First-principles data

| Compound | Case | Functional | Remark | Result |
|---|---|---|---|---|
| cubic zinc-blende GaN with 8.33% of the cations substituted by Sr and 8.33% by Zr | zero pressure, one Ga40Sr4Zr4N48 SQS | r2SCAN meta-GGA | not checked against measurements | unit-cell dimension a 4.620 angstrom |
| Mg–Os pair (neutral atoms, isolated) | unrestricted formalism, lowest electronic state obtained | scalar-relativistic r²SCAN | - | expectation value of S² at a separation of 0.25 Å 0.00; expectation value of S² at a separation of 0.3 Å 0.00; expectation value of S² at a separation of 0.35 Å 0.00; expectation value of S² at a separation of 0.4 Å 0.00; expectation value of S² at a separation of 0.45 Å 0.00; expectation value of S² at a separation of 0.5 Å 0.00 |
| Ti(OiPr)4 adsorbed on bare monoclinic ZrO2(-111) | coverage 0.56 per nm², reacted: split into TiC9H21O3 (on O and Zr) and C3H7O (on Zr), 1 Ti-O bond opened | HSE06-D3//r²SCAN+rVV10 | not checked against measurements; other products may be lower | energy of reactive adsorption from the gas phase, negative for exothermic adsorption -4.14 eV |
| gaseous ZrCl(OEt) | name: chloro(ethoxo)zirconium | PBE0-D3(BJ)//ωB97X-D3(BJ) | not checked against measurements; a ground state's spin is unsure | adiabatic IE 6.35 eV; electron affinity (vertical) 0.76 eV; EA_ad 0.87 eV |